First-principles data

At the DFT (r2SCAN) level, Na4In3RhSe8 [R-3m] (remark: doubtful) shows a hole mass (harmonic mean over directions) of 0.949 m_e.